When SiMe3(NMe2) adsorbed on bare CoSi2(111), ending in a Si-Co-Si trilayer (coverage 0.91 per nm², intact) is calculated with rev-vdW-DF2 (remark: not checked against measurements), the electronic adsorption energy ΔE_ads, exothermic negative is -0.96 eV.

When the gas-phase dissociative electron attachment e⁻ + GeCl3(Me-amd) → GeCl2(Me-amd) + Cl⁻ (Me-amd: N,N'-dimethylacetamidinato) is calculated with r2SCAN-D4//ωB97X-D3(BJ) (remark: not checked against measurements), the thermochemical threshold at 0 K is 0.09 eV.

When the gas-phase dissociation SiCl2(NMe2) → SiCl2 + NMe2 is calculated with r2SCAN-D4//ωB97X-D3(BJ) (remark: not checked against measurements), the bond dissociation energy at 0 K is 2.33 eV.

When the gas-phase reaction Y(nacnac)3 → Y(nacnac)2 + nacnac (nacnac: N,N'-dimethyl-2,4-pentanediiminato) is calculated with ωB97M(2)//PBE0-D3(BJ) (remark: not checked against measurements; the functionals disagree widely), the DH_298 (bond dissociation enthalpy) is 485.1 kJ/mol.

We ran harmonic transition-state theory on optB88-vdW//rev-vdW-DF2 on the reaction SiHCl2* → SiHCl* + Cl* on Si-terminated tetragonal WSi2(112) (remark: the same calculation in rev-vdW-DF2 missed its lab check on barriers; the surface itself rearranges) and found that its base-10 logarithm of the forward reaction rate constant in s⁻¹ at 200 °C is 6.0, its base-10 logarithm of the forward reaction rate constant in s⁻¹ at 300 °C is 7.1, its base-10 logarithm of the forward reaction rate constant in s⁻¹ at 400 °C is 7.9 and its lg(k_rev/s⁻¹) at 300 °C, site-normalised, unit coverages is 4.1.

We ran r²SCAN on an O atom (of a hydroxyl; neighbours Zn at 2.12 Å (which has 5 O), Zn at 2.14 Å (4 O), In at 2.25 Å (5 O); H at 0.972 Å; 0.97 Å from the defect) at an O vacancy holding two H (charge +2; as one H on metal and a hydroxyl; the missing O was bonded to 1 In and 3 Zn; nearest metals Zn at 2.0 Å, Zn at 2.3 Å, Zn at 2.4 Å, In at 2.4 Å and Zn at 3.2 Å) in amorphous In-Zn oxide (In:Zn = 1:3) (remark: not checked against measurements; a learned potential made the glass; without the cell's charged background, about 0.2 eV higher per unit of positive charge; with the core hole its sign may differ) and found that its O 1s binding energy shift without final-state effects, relative to the O average in the defect-free film is 0.95 eV and its initial-state contribution to the O 1s binding energy shift, referenced to the same atom with no defect present is 1.49 eV.

When gaseous Sb(SH)2 (name: bis(sulfanyl)antimony) is calculated with ωB97M-V//ωB97X-D3(BJ), the Sb 5p contribution to the orbital occupied by the extra electron at the optimized anion geometry is 93 % and the r_rms (added-electron orbital, anion at its optimized geometry) is 1.9 Å.

When an isolated pair of neutral Ir atoms (lowest electronic state found, relative to the separate atoms) is calculated with scalar-relativistic CCSD(T) (remark: not checked against measurements; lacks spin-orbit coupling, which matters here), the interaction energy ΔE_int at 1.1 Å is 187.2 eV, the interaction energy ΔE_int at 1.2 Å is 112.8 eV, the interaction energy ΔE_int at 1.3 Å is 67.13 eV, the interaction energy ΔE_int at 1.4 Å is 39.06 eV, the interaction energy ΔE_int at 1.5 Å is 21.82 eV and the interaction energy ΔE_int at 1.6 Å is 11.29 eV.